Computed values

[DFT-PBEsol] (100)-oriented orthorhombic Si₃C₂Ge surface (Pmn2₁), slab thickness = 9.3 Å: EA = 4.83 eV
[HLE16] monoclinic Ga₆Te₃SeS₂ (Cm), sheet, N = 2 layers (remark: doubtful): EA = 4.45 eV
[rVV10] Bi2Sb3GaTe9 (Cm), sheet, 2 layers (remark: doubtful): EA = 5.02 eV
[DFT (LDA)] RbLiZnO2 (I-4m2), (100) surface, 7.0 Å film: EA = 2.22 eV
[HISS] (112̄0)-oriented trigonal SrMg₂As₂ surface (P3̄m1), slab thickness = 4.4 Å: EA = 2.62 eV
[TM] TlBr (Cmcm), sheet, 1 layer: EA = 2.14 eV
[HSEsol] (100)-oriented orthorhombic LiSrBi surface (Pnma), slab thickness = 4.0 Å: EA = 1.73 eV
[EV93] (010)-oriented brannerite UTi₂O₆ surface, slab thickness = 7.5 Å: EA = 3.15 eV